{"formula": "gaseous MoH2Cl4⁺", "case": "doublet, in loosely held pieces, cation of: tetrachlorodihydridomolybdenum", "xc": "ωB97X-D3(BJ)", "zero-point energy EZP [eV]": 0.490, "harmonic wavenumber of the lowest-frequency vibration [cm-1]": 53, "highest harmonic frequency ω_max [cm-1]": 4390}